Zn2HgSeTe2 [P3m1], Mn substituting for Zn (next to 3 Se and 1 Te), 1 in 8 / PBE0 / computed widest gap near the Fermi level: 1.448 eV / computed gap between filled and empty levels: 1.448 eV